Computed values

C4H10NO5P [P-1] by r²SCAN+rVV10 -> electrons per atom (filled shells, O 2p) 4.7, band centre from the valence band top (filled shells, O 2p) -2.86 eV, electrons per atom (filled shells, N 2p) 4.1, band centre from the valence band top (filled shells, N 2p) -4.40 eV
Pd3PtCu [P21/m] by r2SCAN -> electrons per atom (filled shells, Pd 4d) 9.3, band centre from the Fermi level (filled shells, Pd 4d) -2.67 eV, electrons per atom (filled shells, Pt 5d) 9.0, band centre from the Fermi level (filled shells, Pt 5d) -3.12 eV, electrons per atom (filled shells, Cu 3d) 9.8, band centre from the Fermi level (filled shells, Cu 3d) -1.98 eV
cobalt iron aluminum oxide CoFeAlO₄ [P4₁] by r²SCAN+U -> electrons per atom (filled shells, Co 3d) 7.2, band centre from the valence band top (filled shells, Co 3d) -2.65 eV, electrons per atom (filled shells, Fe 3d) 5.7, band centre from the valence band top (filled shells, Fe 3d) -6.19 eV, electrons per atom (filled shells, Al 3p) 0.6, band centre from the valence band top (filled shells, Al 3p) -5.25 eV
C₆H₆BrFeNO₃S₂ [P2₁/c] by r²SCAN+rVV10 -> electrons per atom (filled shells, C 2p) 2.4, band centre from the valence band top (filled shells, C 2p) -5.78 eV, electrons per atom (filled shells, O 2p) 4.4, band centre from the valence band top (filled shells, O 2p) -6.64 eV, electrons per atom (filled shells, S 3p) 4.2, band centre from the valence band top (filled shells, S 3p) -2.23 eV
C22H16CuN10O6 [P-1] by r²SCAN+rVV10 -> electrons per atom (filled shells, Cu 3d) 9.3, band centre from the valence band top (filled shells, Cu 3d) -2.36 eV, electrons per atom (filled shells, C 2p) 2.7, band centre from the valence band top (filled shells, C 2p) -5.35 eV, electrons per atom (filled shells, O 2p) 4.5, band centre from the valence band top (filled shells, O 2p) -3.18 eV
radium tantalum molybdenum oxide Ra₂TaMoO₆ [Fm-3m] by r²SCAN+U -> electrons per atom (filled shells, Ta 5d) 2.5, band centre from the valence band top (filled shells, Ta 5d) -4.79 eV, electrons per atom (filled shells, Mo 4d) 4.1, band centre from the valence band top (filled shells, Mo 4d) -3.09 eV, electrons per atom (filled shells, O 2p) 5.1, band centre from the valence band top (filled shells, O 2p) -3.49 eV
intermetallic Pd₆Pt₂Cu [C2/m] by r2SCAN -> electrons per atom (filled shells, Pd 4d) 9.3, band centre from the Fermi level (filled shells, Pd 4d) -2.55 eV, electrons per atom (filled shells, Pt 5d) 8.9, band centre from the Fermi level (filled shells, Pt 5d) -3.05 eV, electrons per atom (filled shells, Cu 3d) 9.8, band centre from the Fermi level (filled shells, Cu 3d) -1.96 eV
C₁₆H₁₃BrO₄ [P-1] by r²SCAN+rVV10 -> electrons per atom (filled shells, C 2p) 2.7, band centre from the valence band top (filled shells, C 2p) -5.07 eV, electrons per atom (filled shells, H 1s) 0.7, band centre from the valence band top (filled shells, H 1s) -5.69 eV, electrons per atom (filled shells, O 2p) 4.4, band centre from the valence band top (filled shells, O 2p) -4.02 eV
intermetallic LaMg₃Cu [P2₁/m] by r2SCAN -> electrons per atom (filled shells, La 5d) 2.9, band centre from the Fermi level (filled shells, La 5d) -1.75 eV, electrons per atom (filled shells, La 4f) 0.2, band centre from the Fermi level (filled shells, La 4f) -1.28 eV, electrons per atom (filled shells, Cu 3d) 9.8, band centre from the Fermi level (filled shells, Cu 3d) -3.25 eV
intermetallic Mg₁₄FeGa [Amm2] by r2SCAN -> electrons per atom (filled shells, Fe 3d) 6.8, band centre from the Fermi level (filled shells, Fe 3d) -2.65 eV, electrons per atom (filled shells, Ga 4s) 1.7, band centre from the Fermi level (filled shells, Ga 4s) -6.16 eV, electrons per atom (filled shells, Ga 4p) 3.6, band centre from the Fermi level (filled shells, Ga 4p) -2.66 eV
Cs2LaNpSe4 [P-3m1] by r²SCAN+rVV10 -> electrons per atom (filled shells, Cs 5p) 6.0, band centre from the valence band top (filled shells, Cs 5p) -9.68 eV, electrons per atom (filled shells, La 5d) 1.7, electrons per atom (filled shells, La 4f) 0.2, band centre from the valence band top (filled shells, La 4f) -2.36 eV, electrons per atom (filled shells, Np 6d) 1.9
C20H28N6O6S2 [P-1] by r²SCAN+rVV10 -> electrons per atom (filled shells, C 2p) 2.8, band centre from the valence band top (filled shells, C 2p) -4.70 eV, electrons per atom (filled shells, H 1s) 0.6, band centre from the valence band top (filled shells, H 1s) -6.43 eV, electrons per atom (filled shells, O 2p) 4.8, band centre from the valence band top (filled shells, O 2p) -3.64 eV
intermetallic Nb₆RhZn [I4/mmm] by r2SCAN -> electrons per atom (filled shells, Nb 4d) 4.3, band centre from the Fermi level (filled shells, Nb 4d) -2.02 eV, electrons per atom (filled shells, Rh 4d) 8.2, band centre from the Fermi level (filled shells, Rh 4d) -3.14 eV, electrons per atom (filled shells, Zn 3d) 9.9, band centre from the Fermi level (filled shells, Zn 3d) -7.38 eV
intermetallic Sr₃Pd₄Zn₂ [C2/m] by r2SCAN -> electrons per atom (filled shells, Pd 4d) 9.6, band centre from the Fermi level (filled shells, Pd 4d) -2.90 eV, electrons per atom (filled shells, Zn 3d) 10, band centre from the Fermi level (filled shells, Zn 3d) -7.25 eV
C₁₄H₁₄BrF₃O₂ [P-1] by r²SCAN+rVV10 -> electrons per atom (filled shells, Br 4p) 5.0, band centre from the valence band top (filled shells, Br 4p) -2.46 eV, electrons per atom (filled shells, F 2p) 5.1, band centre from the valence band top (filled shells, F 2p) -6.25 eV
C₁₆H₂₄Br₂N₄O₂S₂ [P-1] by r²SCAN+rVV10 -> electrons per atom (filled shells, N 2p) 3.5, band centre from the valence band top (filled shells, N 2p) -6.35 eV, electrons per atom (filled shells, S 3p) 3.8, band centre from the valence band top (filled shells, S 3p) -4.02 eV, electrons per atom (filled shells, Br 4p) 5.7, band centre from the valence band top (filled shells, Br 4p) -1.00 eV